Computed values

ordered Ge0.25Si0.75 (P3m1, trigonal) (biaxial ε∥ = -2.4%, (0001) plane) was studied in LAK, where its elastic strain energy equals 18.52 meV per atom and its mean biaxial stress (tension positive) equals -6.055 GPa.
Within PBEsol+D3, ordered CsCuTe0.75Se0.25 (Cm, monoclinic) (uniaxially strained by -4.5% along [100]) is found to have an elastic strain energy of 4.832 meV per atom and a tension-positive uniaxial stress of -0.865 GPa.
Ag2CdGeS4 (I-4) (+2.25% biaxial strain in the (001) plane) was studied in MACE-MPA-0 (machine-learned potential), where its elastic strain energy equals 2.902 meV per atom and its mean biaxial stress (tension positive) equals 0.877 GPa.
Within r2SCAN, ordered Zn0.5Cd0.5At2 (P222_1, orthorhombic) (shear strain of +5.4% between the [010] and [001] directions) is found to have an elastic strain energy of 3.598 meV per atom and a shear stress τ of 0.484 GPa.
Within PBEsol, AsCa4OSb (I4mm, tetragonal) (+1.6% (100) biaxial strain, out-of-plane dimension fixed) is found to have an elastic strain energy of 4.391 meV per atom and a mean biaxial stress (tension positive) of 1.892 GPa.
Within r2SCAN, hexagonal TeZn (P6_3mc, hexagonal) (biaxial ε∥ = -0.75%, (10-10) plane) is found to have an elastic strain energy of 0.978 meV per atom and a mean biaxial stress (tension positive) of -0.736 GPa.
ordered Mg0.2Zn0.8Se0.6Te0.4 (Cm, monoclinic) (biaxial ε∥ = +2%, (001) plane) was studied in PET-MAD-S 1.6 (machine-learned potential), where its elastic strain energy equals 4.747 meV per atom and its mean biaxial stress (tension positive) equals 1.498 GPa.
ordered Cd0.4Hg0.4Zn0.2S (R3m, rhombohedral) (+1.5% (0001) biaxial strain, out-of-plane dimension fixed) was studied in r2SCAN, where its elastic strain energy equals 4.498 meV per atom and its mean biaxial stress (tension positive) equals 1.910 GPa.
Within r2SCAN, hexagonal CdS (uniaxially strained by +2% along [11-20]) is found to have an elastic strain energy of 1.375 meV per atom and a tension-positive uniaxial stress of 0.935 GPa.
Within SevenNet-l3i5 (machine-learned potential), ordered Cd0.4Hg0.6Te (R3m, rhombohedral) (-3% (0001) biaxial strain, out-of-plane dimension fixed) is found to have an elastic strain energy of 17.43 meV per atom and a mean biaxial stress (tension positive) of -2.685 GPa.
OP2Zr2 (C2/m, monoclinic) (-3% (100) biaxial strain, out-of-plane dimension fixed) was studied in PET-MAD-S 1.6 (machine-learned potential), where its elastic strain energy equals 27.83 meV per atom and its mean biaxial stress (tension positive) equals -8.276 GPa.
RaSSrTe (R3m, rhombohedral) (uniaxially strained by +2% along [0001]) was studied in PET-MAD-S 1.6 (machine-learned potential), where its elastic strain energy equals 1.332 meV per atom and its tension-positive uniaxial stress equals 0.602 GPa.
γ-Ge3N4 (Fd-3m, cubic) (uniaxially strained by +3% along [111]) was studied in r2SCAN, where its elastic strain energy equals 14.68 meV per atom and its tension-positive uniaxial stress equals 15.59 GPa.
Within BEEF-vdW, ordered Cs1.5K0.5LiP (Pm, monoclinic) (shear strain of +2.25% between the [001] and [010] directions) is found to have an elastic strain energy of 0.357 meV per atom and a shear stress τ of 0.138 GPa.
ZrSSe (P3m1) (+2% biaxial strain in the (0001) plane) was studied in vdW-DF, where its elastic strain energy equals 8.357 meV per atom and its mean biaxial stress (tension positive) equals 2.424 GPa.
Ba2LaO6Ta (R-3, rhombohedral) (biaxial ε∥ = +2.4%, (10-10) plane) was studied in PBEsol, where its elastic strain energy equals 5.278 meV per atom and its mean biaxial stress (tension positive) equals 3.292 GPa.
Within PBEsol, Cu2Se4SnZn (I-42m, tetragonal) (biaxial ε∥ = -2%, (110) plane) is found to have an elastic strain energy of 6.361 meV per atom and a mean biaxial stress (tension positive) of -2.283 GPa.
beta-HgS (F-43m, cubic) (uniaxially strained by -0.5% along [001]) was studied in r2SCAN, where its elastic strain energy equals 0.036 meV per atom and its tension-positive uniaxial stress equals -0.094 GPa.
Within PBEsol, ordered Hg0.75Zn0.25Se0.25Te0.75 (Pmm2, orthorhombic) (biaxial ε∥ = +0.8%, (001) plane) is found to have an elastic strain energy of 0.554 meV per atom and a mean biaxial stress (tension positive) of 0.344 GPa.
Within GFN1-xTB (tight binding), 3R-S2W (R3m, rhombohedral) (uniaxially strained by +3.6% along [11-20]) (remark: doubtful: it relaxed to a cell whose proportions differ from the given one's by over 8%) is found to have an elastic strain energy of 12.07 meV per atom and a tension-positive uniaxial stress of 6.065 GPa.
Within LDA, CdPbSe4Sn2 (P2/m, monoclinic) (biaxial ε∥ = +1.6%, (001) plane) is found to have an elastic strain energy of 3.199 meV per atom and a mean biaxial stress (tension positive) of 1.245 GPa.
AlPS4 (I-4, tetragonal) (biaxial ε∥ = -3%, (001) plane) was studied in PET-OMAD-S (machine-learned potential), where its elastic strain energy equals 2.394 meV per atom and its mean biaxial stress (tension positive) equals -0.375 GPa.
Within PET-OMat-S (machine-learned potential), WC-type TeZr (biaxial ε∥ = +0.8%, (10-10) plane) is found to have an elastic strain energy of 1.889 meV per atom and a mean biaxial stress (tension positive) of 1.578 GPa.
ordered Cs0.25Rb0.5K0.25H (P4/mmm, tetragonal) (biaxial ε∥ = -1.5%, (001) plane) was studied in revTPSS, where its elastic strain energy equals 1.308 meV per atom and its mean biaxial stress (tension positive) equals -0.476 GPa.
O8Sc4Ti (C2/m, monoclinic) (biaxial ε∥ = -0.75%, (010) plane) was studied in MACE-MPA-0 (machine-learned potential), where its elastic strain energy equals 1.035 meV per atom and its mean biaxial stress (tension positive) equals -1.760 GPa.
LaMo2N6Y (Amm2, orthorhombic) (-2.25% (010) biaxial strain, out-of-plane dimension fixed) was studied in r2SCAN, where its elastic strain energy equals 14.40 meV per atom and its mean biaxial stress (tension positive) equals -7.468 GPa.
Within PBEsol, Cu2S3Si (Cmc2_1, orthorhombic) (biaxial ε∥ = +2.25%, (010) plane) is found to have an elastic strain energy of 8.744 meV per atom and a mean biaxial stress (tension positive) of 3.592 GPa.
BSe (R-3m) (+0.8% biaxial strain in the (0001) plane) was studied in PET-MAD-S 1.6+D3(BJ) (machine-learned potential), where its elastic strain energy equals 1.553 meV per atom and its mean biaxial stress (tension positive) equals 2.016 GPa.
Within r2SCAN-L, O6Os2Sr (P-31m, trigonal) (biaxial ε∥ = +0.5%, (0001) plane) is found to have an elastic strain energy of 0.247 meV per atom and a mean biaxial stress (tension positive) of 1.354 GPa.
Within GFN1-xTB (tight binding), ordered Si0.5Sn0.25Ge0.25 (Cc, monoclinic) (uniaxially strained by -1% along [001]) is found to have an elastic strain energy of 0.716 meV per atom and a tension-positive uniaxial stress of -0.940 GPa.
ordered In0.8Ga0.2P0.2As0.8 (Imm2, orthorhombic) (uniaxial ε_[010] = -2.4%, ε⊥ = 0) was studied in PBEsol, where its elastic strain energy equals 5.133 meV per atom and its tension-positive uniaxial stress equals -2.654 GPa.
ordered Hg0.2Zn0.8S (I-4, tetragonal) (biaxial ε∥ = +1.6%, (001) plane) was studied in r2SCAN+SOC, where its elastic strain energy equals 2.647 meV per atom and its mean biaxial stress (tension positive) equals 1.268 GPa.